[r2SCAN meta-GGA] orthorhombic TiAuSi (space group Pnma): 3d-projected electron count per Ti site in the occupied bands = 3.0, occupied Ti 3d band center relative to the Fermi level = -1.80 eV, 5d-projected electron count per Au site in the occupied bands = 9.5, occupied Au 5d band center relative to the Fermi level = -6.30 eV, 3p-projected electron count per Si site in the occupied bands = 3.3, occupied Si 3p band center relative to the Fermi level = -4.22 eV
[r2SCAN+U] triclinic AgPu4O12 (space group P-1): 2p-projected electron count per O site in the occupied bands = 4.4, occupied O 2p band center relative to the valence band maximum = -3.23 eV